{"compound": "Ru", "space_group": "P6₃/mmc", "system": "vacancy-mediated jump of one Ga solute atom into an adjacent vacant Ru site, 2.7 Å jump with fractional vector 1, 1, 0", "method": "PBEsol + a wind-force scattering model", "remark": "the same calculation in r2SCAN missed its lab check; its sign is often wrong in transition metals", "electron-wind coefficient K, the wind's effective charge times the resistivity (negative if pushed along the electron flow) (current along the jump) [μΩ cm]": 61}